Calculated properties

According to r2SCAN+rVV10, TlCuPdCl6 (C2) has a shortest Cu–Cl bond length of 2.27 Å, a shortest Pd–Cl bond length of 2.33 Å and a shortest Tl–Cl bond length of 3.06 Å.